crystal; symmetry; system; experiment; method; remark; result
CrB-type YSi; Cmcm; -; resistivity 51 μΩ cm (293 K); r2SCAN meta-GGA; -; resistivity at 300 K 23.9 μΩ cm
A-lanthana; -; shear strain of +1.8% between the [1-100] and [0001] directions; unstrained La2O3 (P-3m1): band gap 6.0 eV; DFT (PBEsol); -; calculated band gap 3.76 eV
Au2Ga2Se3Te; C2; -; -; optB88-vdW; doubtful: it includes the strain energy of another functional's geometry; formation energy -0.26 eV per atom
Sn3CdO4; Amm2, #38; -; -; HSE06+D3(BJ); without LO-TO splitting; highest zone-center phonon frequency 554 cm⁻¹
B1 vanadium carbide; -; -; band gap 0 eV (NaCl type, a metal, no gap); DFT-LDA; -; calculated band gap 0.00 eV
ZrTa3C4; P-6m2, #187; -; -; r2SCAN meta-GGA; -; "density 12.30 g/cm³; mean distance to the nearest neighbour 2.240 Å; lattice constant a 3.139 Å; lattice constant c 10.79 Å; mean distance from the Ta site to its 6 nearest neighbours 2.239 Å"
Sn4RhIr; P4/mmm, #123; -; -; DFT (PBEsol); -; calculated band gap 0.00 eV
GaMg2Zr; I4/mmm, #139; -; -; HSEsol; -; calculated band gap 0.00 eV
ilmenite-type MnMgO3; -; -; -; DFT-LDA; not the ground state; net magnetic moment 0.60 μB per atom
ordered Ge0.625Si0.375; R3m, #160; -; -; GFN1-xTB (tight binding); without LO-TO splitting; highest zone-center phonon frequency 330 cm⁻¹
Zr2HfS6; R-3, #148; -; -; HSE06+D3; -; calculated smallest direct gap 2.323 eV
beryllium telluride (BeTe); P42/mnm, #136; at 2 GPa; BeTe (zinc blende, F-43m) at ambient pressure: smallest direct gap 4.1 eV (300 K, optical reflection); RS-DDH; -; calculated smallest direct gap 2.948 eV
Cu2InAlS4; I-4; -; -; HSE06 hybrid DFT; -; "lattice constant a 5.446 Å; lattice constant c 10.83 Å; density 4.107 g/cm³; mean distance to the nearest neighbour 2.312 Å; mean distance from S to its 4 nearest neighbours 2.356 Å"
AuFeO2; R-3m; -; -; r2SCAN meta-GGA; -; lowest optical phonon at the zone centre (negative if imaginary) 105.8 cm⁻¹
RbPdO6Br; P312; -; -; r2SCAN+D3(BJ)-ATM; doubtful; hole mass (harmonic mean over directions) 5.694 m_e
PbSiO4; P2/c, #13; -; -; WC; doubtful: it includes the strain energy of another functional's geometry; formation energy -1.68 eV per atom
Mg2Hg2STe3; Pmm2; -; -; r2SCAN meta-GGA; -; volume 31.8 Å³ per atom
B2 ruthenium aluminide; -; (110)-plane biaxial strain: +1.5%, cell clamped out of plane; -; DFT (PBEsol); without LO-TO splitting; highest zone-center phonon frequency 313 cm⁻¹
ordered LaAlSe1.5S0.5; Pm, #6; -; -; AM05; -; formation energy -1.33 eV per atom
vanadium digermanide (VGe2); Fddd, #70; -; -; AM05; -; density of states within about 0.2 eV of the Fermi level 0.710 states/eV per atom
ScCuGeS4; I-4, #82; -; -; DFT-LDA; -; volume 21.1 Å³ per atom
In5P3Sb2; I-4m2; -; -; PET-OMAD-S (machine-learned potential); -; formation energy -0.11 eV per atom
LiBSiS4; I-4, #82; -; -; PET-OMAD-S (machine-learned potential); -; volume 18.1 Å³ per atom
Cu2NaAgSe2; P-3m1, #164; -; -; PET-OMat-S (machine-learned potential); without LO-TO splitting; highest zone-center phonon frequency 176 cm⁻¹
BaLi2Na2P2; R-3m, #166; -; -; AK13; doubtful; hole mass (harmonic mean over directions) 0.876 m_e
NiZrTi; I4mm, #107; -; -; HSE06 hybrid DFT; -; "density of states within about 0.2 eV of the Fermi level 0.923 states/eV per atom; mean Fermi velocity 2.921 10⁵ m/s"
B19 AuTi martensite; -; biaxial ε∥ = -2%, (100) plane; -; PBEsol+DMFT; -; "largest lasting moment of a d shell in the paramagnet 0.520 μB; largest instantaneous moment of a d shell 1.730 μB; mass enhancement of the quasiparticles 1.556"
Al4In3P7; R3m, #160; ε_[1-100] = +2.4%, uniaxial; -; PBEsol+D3(BJ); -; calculated smallest direct gap 1.685 eV
SbTeCl; C2/m, #12; -; -; r2SCAN+D3(BJ); -; lowest optical phonon at the zone centre (negative if imaginary) 38.78 cm⁻¹
Na2HgS2; I4/mmm; on the lattice of Na2HgSe2; -; DFT (PBEsol); -; static dielectric constant 9.3
Au3Pt; C2/m, #12; biaxial ε∥ = +2.4%, (001) plane; -; optB88-vdW; -; volume 17.6 Å³ per atom
SnAgRbCl6; P312, #149; -; -; HSE06 hybrid DFT; -; volume 33.0 Å³ per atom